Crystal  Case  Method  Remark  Segregation energy from a substitutional site in bulk Mo (negative if bound) (most stable site) [eV]
Mg solute at the Σ9(221)[1-10] STGB in bcc Mo  0.89 nm² per solute atom  DFT-PBEsol  the same calculation in r2SCAN missed its lab check  -0.87